a single Al adatom at a B step (with a triangular microfacet), with Co in every second site of its edge, of Al(111) by RPBE (remark: the same calculation in r2SCAN+rVV10 missed its lab check on barriers; the adatom is metastable, as it's lower once it enters or rearranges the surface; the clean slab's structure differs between functionals; the added element's arrangement is assumed) → barrier for descending the step by a hop, from its upper edge 0.011 eV, barrier for descending the step by exchange, from its upper edge 0.027 eV